{"compound": "Al substituting for Ni at the (101) twin boundary in MnP-type NiSi", "system": "one solute atom per 1.01 nm²", "method": "DFT-r2SCAN", "remark": "not checked against measurements; the fracture surfaces are metastable", "solute-induced change in the work of separation per solute atom in the Rice-Wang model, solute staying where cleavage leaves it (negative = embrittling) [eV]": -0.38, "change in ideal work of separation per area, solute remaining where cleavage leaves it [J/m²]": -0.06, "surface binding energy of the solute with respect to a substitutional site in bulk NiSi, solute left in place on cleavage, negative for binding [eV]": -2.12}
{"compound": "C at the Σ17 (410)[001] symmetric tilt grain boundary in fcc Cu", "system": "one solute atom per 0.79 nm²", "method": "DFT-PBEsol", "remark": "only its sign in r2SCAN was checked against measurements", "change in ideal work of separation per segregant atom, Rice-Wang thermodynamic model, segregant at its most favourable site on either fracture surface (negative if embrittling) [eV]": -0.05}
{"compound": "thorium at the coincidence interface joining Ir(111) to a graphene bilayer", "system": "0.83 nm² per solute atom, 13:16 coincidence of surface unit cells, 13.9° in-plane rotation, strain in graphene of -0.5% and -0.5%", "method": "r2SCAN+rVV10", "remark": "the same calculation in r2SCAN missed its lab check; an idealized interface, with no sites tried inside the graphene", "change in ideal cleavage energy per impurity atom with the impurity staying on graphene (Rice–Wang, negative if weakening) [eV]": 8.36, "change in the work of separation per area (solute on the graphene fracture surface) [J/m²]": 1.62}
{"compound": "interstitial H at the Σ3 (112)[1-10] symmetric tilt grain boundary in CsCl-type NiAl", "system": "one solute atom per 0.80 nm²", "method": "RPBE", "remark": "not checked against measurements", "change in ideal work of separation per segregant atom, Rice-Wang thermodynamic model, segregant at its most favourable site on either fracture surface (negative if embrittling) [eV]": -0.93}
{"compound": "tungsten at the Σ9 (114)[1-10] symmetric tilt grain boundary in fcc rhodium", "system": "one solute per 1.23 nm² of boundary area", "method": "RPBE", "remark": "only its sign in r2SCAN was checked against measurements; the fracture surfaces are metastable", "change in ideal work of separation per segregant atom, Rice-Wang thermodynamic model, segregant at its most favourable site on either fracture surface (negative if embrittling) [eV]": -0.34}
{"compound": "Al occupying a Ni site at the coincidence-site-lattice Σ5 (310)[001] symmetric tilt boundary in fluorite NiSi2", "system": "one solute per 0.92 nm² of boundary area", "method": "RPBE", "remark": "not checked against measurements; the fracture surfaces are metastable; the cut leaves faces that lie above the crystal's plain ones", "solute-induced change in the work of separation per solute atom in the Rice-Wang model, solute staying where cleavage leaves it (negative = embrittling) [eV]": -0.12}
{"compound": "Ni at the Cu(111)/3C-SiC(111) coincidence interface with Si-terminated SiC", "system": "one solute per 0.72 nm² of interface, lattice-matched at 13:9 surface cells with a 13.9° twist, mismatch strain of -1.4% and -1.4% taken up by SiC", "method": "DFT-r2SCAN", "remark": "this method missed its lab check; an idealized interface, with no sites tried inside the SiC; the conductor would break within itself first", "free-surface minus interface segregation energy per solute atom (Rice-Wang, negative = embrittling), with the solute on the Cu fracture surface [eV]": 0.21, "change in the Griffith work of interfacial separation due to the solute (solute on the Cu fracture surface) [J/m²]": 0.05}
{"compound": "Si substituting for Al at the (101)[010] symmetric tilt grain boundary in θ-CuAl2", "system": "one solute atom per 0.92 nm²", "method": "DFT-r2SCAN", "remark": "not checked against measurements; a lower structure of the clean boundary exists", "change in ideal work of separation per segregant atom, Rice-Wang thermodynamic model, segregant at its most favourable site on either fracture surface (negative if embrittling) [eV]": -0.34, "change in work of separation per unit area (solute at its most stable site on either fracture surface) [J/m²]": -0.06, "E(solute at its most stable site on either fracture surface) − E(solute substituted in bulk CuAl2) [eV]": -0.40}
{"compound": "Ge at the Σ17 (530)/[001] STGB of body-centered cubic Mo", "system": "one solute per 0.87 nm² of boundary area", "method": "DFT-PBEsol", "remark": "only its sign in r2SCAN was checked against measurements", "change in ideal work of separation per segregant atom, Rice-Wang thermodynamic model, segregant at its most favourable site on either fracture surface (negative if embrittling) [eV]": -1.65}
{"compound": "interfacial S at coincident Cu(111)/w-AlN(000-1) (N-terminated)", "system": "one solute per 0.72 nm² of interface, lattice-matched at 13:9 surface cells with a 13.9° twist, mismatch strain of -2.2% and -2.2% taken up by AlN", "method": "DFT-PBEsol", "remark": "the same calculation in r2SCAN missed its lab check; an idealized interface, with no sites tried inside the AlN; the fracture surfaces are metastable; the conductor would break within itself first; includes a transfer of charge that parted faces wouldn't have", "ΔW_sep per solute atom (Rice-Wang), solute on the AlN fracture surface, negative for embrittlement [eV]": -3.09}
{"compound": "P at the Cu/β-Si3N4 coincidence phase boundary, (111) plane of Cu against (0001) plane of β-Si3N4", "system": "one solute per 0.50 nm² of interface, lattice-matched at 9:1 surface cells with a 0° twist, mismatch strain of -0.3% and -0.3% taken up by Si3N4", "method": "RPBE", "remark": "the same calculation in r2SCAN missed its lab check; an idealized interface, with no sites tried inside the Si3N4; the conductor would break within itself first; the fracture surfaces are metastable", "free-surface minus interface segregation energy per solute atom (Rice-Wang, negative = embrittling), with the solute on the Cu fracture surface [eV]": -0.61}
{"compound": "F at the coincidence interface of Ir(111) with Si-terminated 3C-SiC(111)", "system": "one solute atom per 0.77 nm², matched at 4:3 surface cells, rotated by 30°, SiC strained by 1.9% and 1.9%", "method": "RPBE", "remark": "the same calculation in r2SCAN missed its lab check; an idealized interface, with no sites tried inside the SiC; the conductor would break within itself first", "free-surface minus interface segregation energy per solute atom (Rice-Wang, negative = embrittling), with the solute on the Ir fracture surface [eV]": -1.87}
{"compound": "Mo(110)/BCC Ta(110) coincidence interface doped with Cu", "system": "Γ = 1/0.63 atoms/nm², 9:8 interface supercell, twisted by 19.5°, Ta lattice strained 1.1% and 1.1%", "method": "RPBE", "remark": "the same calculation in r2SCAN missed its lab check; an idealized interface, with no sites tried inside the Ta; an atom of the conductor has entered the other material", "free-surface minus interface segregation energy per solute atom (Rice-Wang, negative = embrittling), with the solute on the Mo fracture surface [eV]": -1.10}
{"compound": "Al impurity at the Σ5 (310)[001] symmetric tilt grain boundary in face-centered cubic Ir", "system": "one solute per 0.94 nm² of boundary area", "method": "RPBE", "remark": "only its sign in r2SCAN was checked against measurements", "change in ideal work of separation per segregant atom, Rice-Wang thermodynamic model, segregant at its most favourable site on either fracture surface (negative if embrittling) [eV]": -0.55}
{"compound": "Cl substituting for Si at the coincidence interface of C54 TiSi2(001) with two sheets of graphene", "system": "one solute atom per 0.59 nm², matched at 1:4 surface cells, rotated by 0.1°, graphene strained by -2.8% and -3.4%, with a the shortest axis and c the longest", "method": "rev-vdW-DF2", "remark": "the same calculation in r2SCAN missed its lab check; an idealized interface, with no sites tried inside the graphene", "ΔW_sep per solute atom (Rice-Wang), solute on the TiSi2 fracture surface, negative for embrittlement [eV]": -0.91}
{"compound": "C at the (10-12)[1-210] symmetric tilt grain boundary of hcp Ru", "system": "one solute per 0.69 nm² of boundary area", "method": "RPBE", "remark": "only its sign in r2SCAN was checked against measurements", "solute-induced change in the work of separation per solute atom in the Rice-Wang model, solute staying where cleavage leaves it (negative = embrittling) [eV]": -0.34}
{"compound": "B at the coincidence interface of Rh(111) with Ta-terminated WC-type TaN(0001)", "system": "one solute atom per 1.00 nm², matched at 16:13 surface cells, rotated by 13.9°, TaN strained by 1.5% and 1.5%", "method": "DFT-PBEsol", "remark": "the same calculation in r2SCAN missed its lab check; an idealized interface, with no sites tried inside the TaN; the conductor would break within itself first", "free-surface minus interface segregation energy per solute atom (Rice-Wang, negative = embrittling), with the solute on the Rh fracture surface [eV]": -0.02}
{"compound": "coherent Ir(111)/Ru(0001) interface doped with S", "system": "Γ = 1/0.77 atoms/nm², 1:1 interface supercell, twisted by 0°, Ru lattice strained 0.5% and 0.5%", "method": "DFT-r2SCAN", "remark": "this method missed its lab check; an idealized interface, with no sites tried inside the Ru; the conductor would break within itself first", "free-surface minus interface segregation energy per solute atom (Rice-Wang, negative = embrittling), with the solute on the Ir fracture surface [eV]": -4.78, "change in the Griffith work of interfacial separation due to the solute (solute on the Ir fracture surface) [J/m²]": -1.00}
{"compound": "Cl-segregated Mo(110)/Ru(0001) coincidence interface", "system": "Γ = 1/1.05 atoms/nm², 15:16 interface supercell, twisted by 24.7°, Ru lattice strained 3% and 0.9%", "method": "DFT-r2SCAN", "remark": "this method missed its lab check; an idealized interface, with no sites tried inside the Ru", "free-surface minus interface segregation energy per solute atom (Rice-Wang, negative = embrittling), with the solute on the Mo fracture surface [eV]": -4.92, "change in the Griffith work of interfacial separation due to the solute (solute on the Mo fracture surface) [J/m²]": -0.75}
{"compound": "fluorine incorporated interstitially at the coincidence phase boundary between (110)-oriented NiAl and (0001)-oriented ruthenium", "system": "Γ = 1/0.93 atoms/nm², 8:15 interface supercell, twisted by 30°, Ru lattice strained -0.2% and -2.2%", "method": "DFT-r2SCAN", "remark": "this method missed its lab check; an idealized interface, with no sites tried inside the Ru; the conductor would break within itself first", "free-surface minus interface segregation energy per solute atom (Rice-Wang, negative = embrittling), with the solute on the Ru fracture surface [eV]": -2.40, "change in the Griffith work of interfacial separation due to the solute (solute on the Ru fracture surface) [J/m²]": -0.41}
{"compound": "S substituting for Co at the coincidence interface of B20 CoSi(001) with Ru(0001)", "system": "Γ = 1/0.96 atoms/nm², 5:15 interface supercell, twisted by 11.6°, Ru lattice strained 2.5% and -1.4%", "method": "RPBE", "remark": "the same calculation in r2SCAN missed its lab check; an idealized interface, with no sites tried inside the Ru; the interface was relaxed in a higher electronic state; the host has moments that may be an artifact; the conductor would break within itself first", "ΔW_sep per solute atom (Rice-Wang), solute on the CoSi fracture surface, negative for embrittlement [eV]": -1.67}
{"compound": "hydrogen at the coincidence interface joining Rh(111) to a graphene bilayer", "system": "0.81 nm² per solute atom, 13:16 coincidence of surface unit cells, 13.9° in-plane rotation, strain in graphene of -1.6% and -1.6%", "method": "rev-vdW-DF2", "remark": "the same calculation in r2SCAN missed its lab check; an idealized interface, with no sites tried inside the graphene", "change in ideal cleavage energy per impurity atom with the impurity staying on graphene (Rice–Wang, negative if weakening) [eV]": 1.86}
{"compound": "fcc Au Σ7 (321)[-111] symmetrical tilt boundary containing Tl", "system": "one solute per 0.95 nm² of boundary area", "method": "DFT-r2SCAN", "remark": "only its sign was checked against measurements", "change in ideal work of separation per segregant atom, Rice-Wang thermodynamic model, segregant at its most favourable site on either fracture surface (negative if embrittling) [eV]": -0.99, "change in work of separation per unit area (solute at its most stable site on either fracture surface) [J/m²]": -0.17}
{"compound": "Ti-site P at the (113) twin boundary in the C54 phase of TiSi2", "system": "Γ = 1/0.72 atoms/nm², orthorhombic axes labelled so that a < b < c", "method": "RPBE", "remark": "not checked against measurements; the fracture surfaces are metastable", "change in ideal work of separation per segregant atom, Rice-Wang thermodynamic model, segregant at its most favourable site on either fracture surface (negative if embrittling) [eV]": -2.03}
{"compound": "interstitial C at the coincidence interface of tetragonal WSi2(110) with Si-terminated 3C-SiC(111)", "system": "one solute atom per 0.71 nm², matched at 4:9 surface cells, rotated by 0.2°, SiC strained by -1.7% and -2.5%", "method": "DFT-r2SCAN", "remark": "this method missed its lab check; an idealized interface, with no sites tried inside the SiC; includes a transfer of charge that parted faces wouldn't have", "ΔW_sep per solute atom (Rice-Wang), solute on the SiC fracture surface, negative for embrittlement [eV]": 0.17, "change in work of separation per unit area, solute on the SiC fracture surface [J/m²]": 0.04}
{"compound": "Th at the Ir/β-Si3N4 coincidence phase boundary, (111) plane of Ir against (0001) plane of β-Si3N4", "system": "one solute per 1.60 nm² of interface, lattice-matched at 25:3 surface cells with a 30° twist, mismatch strain of 3.2% and 3.2% taken up by Si3N4", "method": "DFT-PBEsol", "remark": "the same calculation in r2SCAN missed its lab check; an idealized interface, with no sites tried inside the Si3N4; includes a transfer of charge that parted faces wouldn't have", "ΔW_sep per solute atom (Rice-Wang), solute on the Si3N4 fracture surface, negative for embrittlement [eV]": 1.93}
{"compound": "interstitial N at the Σ5 (310)[001] symmetric tilt grain boundary in CsCl-type RhAl", "system": "one solute atom per 0.84 nm²", "method": "DFT-r2SCAN", "remark": "not checked against measurements", "change in ideal work of separation per segregant atom, Rice-Wang thermodynamic model, segregant at its most favourable site on either fracture surface (negative if embrittling) [eV]": -0.40, "change in work of separation per unit area (solute at its most stable site on either fracture surface) [J/m²]": -0.08, "FS segregation energy of the solute from an interstitial site in bulk RhAl, minimum-energy site on either fracture surface (negative = bound) [eV]": -3.15}
{"compound": "Cl substituting for Ti at the metastable form of the coincidence interface of C54 TiSi2(001) with N-terminated wurtzite AlN(000-1)", "system": "one solute atom per 0.79 nm², matched at 4:9 surface cells, rotated by 0.1°, AlN strained by 2.5% and 1.9%, with a the shortest axis and c the longest", "method": "DFT-PBEsol", "remark": "the same calculation in r2SCAN missed its lab check; an idealized interface, with no sites tried inside the AlN; the clean interface may be only metastable; a lower, rearranged form isn't counted; the conductor would break within itself first", "ΔW_sep per solute atom (Rice-Wang), solute on the TiSi2 fracture surface, negative for embrittlement [eV]": -1.96}
{"compound": "Cl substituting for Ru at the coincidence interface of RuAl(110) with Ta-terminated WC-type TaN(0001)", "system": "one solute atom per 1.51 nm², matched at 6:10 surface cells, rotated by 24.7°, TaN strained by 1.6% and -0.5%", "method": "DFT-r2SCAN", "remark": "this method missed its lab check; an idealized interface, with no sites tried inside the TaN; the host has moments that may be an artifact; the conductor would break within itself first", "ΔW_sep per solute atom (Rice-Wang), solute on the RuAl fracture surface, negative for embrittlement [eV]": -4.14, "change in work of separation per unit area, solute on the RuAl fracture surface [J/m²]": -0.44}
{"compound": "Ti at the coincidence interface of Mo(110) with N-terminated wurtzite AlN(000-1)", "system": "one solute atom per 0.84 nm², matched at 6:5 surface cells, rotated by 19.5°, AlN strained by 1.4% and -0.6%", "method": "RPBE", "remark": "the same calculation in r2SCAN missed its lab check; an idealized interface, with no sites tried inside the AlN; includes a transfer of charge that parted faces wouldn't have", "ΔW_sep per solute atom (Rice-Wang), solute on the AlN fracture surface, negative for embrittlement [eV]": -4.33}
{"compound": "W at the Rh/β-Si3N4 coincidence phase boundary, (111) plane of Rh against (0001) plane of β-Si3N4", "system": "one solute per 1.56 nm² of interface, lattice-matched at 25:3 surface cells with a 30° twist, mismatch strain of 2% and 2% taken up by Si3N4", "method": "DFT-PBEsol", "remark": "the same calculation in r2SCAN missed its lab check; an idealized interface, with no sites tried inside the Si3N4", "free-surface minus interface segregation energy per solute atom (Rice-Wang, negative = embrittling), with the solute on the Rh fracture surface [eV]": -0.18}
{"compound": "Ge segregant at the N-terminated Cu(111)/TiN(111) coincidence interface", "system": "one solute per 0.66 nm² of interface, lattice-matched at 4:3 surface cells with a 30° twist, mismatch strain of -2.4% and -2.4% taken up by TiN", "method": "DFT-r2SCAN", "remark": "this method missed its lab check; an idealized interface, with no sites tried inside the TiN", "free-surface minus interface segregation energy per solute atom (Rice-Wang, negative = embrittling), with the solute on the Cu fracture surface [eV]": -0.88, "change in the Griffith work of interfacial separation due to the solute (solute on the Cu fracture surface) [J/m²]": -0.21}